Si$_2$Sb$_2$Te$_5$Se (space group No. 1); HSE06+D3(BJ) (remark: doubtful: it includes the strain energy of another functional's geometry); enthalpy of mixing ΔH$_{mix}$ from the R-3 end members SiSbTe$_3$ and SiSbSe$_3$ 3.132 meV atom⁻¹
Si$_2$Sb$_2$TeSe$_5$ (space group No. 1); optB86b-vdW; enthalpy of mixing ΔH$_{mix}$ from the R-3 end members SiSbTe$_3$ and SiSbSe$_3$ 3.300 meV atom⁻¹